Calculated properties

4H-SiC [P63mc], P on Si's site next to Ti on Si's site, 4H polytype, charge 0, spin 1/2, on the quasi-cubic site of Si and the quasi-cubic site of Si, about C1 symmetry, nucleus: C with 3 Si at 1.84 to 1.85 Å and 1 Ti at 2.11 Å, 2.11 Å from the atom with the most spin by HSE06 => principal ¹³C hyperfine value (smallest in size) -12.5 MHz, principal ¹³C hyperfine value (middle in size) -13.0 MHz, principal ¹³C hyperfine value (largest in size) -15.1 MHz, core-polarization part of the isotropic ¹³C hyperfine coupling 1.38 MHz
Fe_2 on clean MgO(100), lowest form found, unreacted with the surface by rev-vdW-DF2 (remark: the same calculation in r2SCAN+rVV10 missed its lab check) => binding energy per atom against isolated adatoms (positive if bound) 0.72 eV, energy to detach one atom as an isolated adatom 1.44 eV, energy per atom relative to the bulk metal 2.87 eV, binding energy per atom against free atoms (positive if bound) 2.16 eV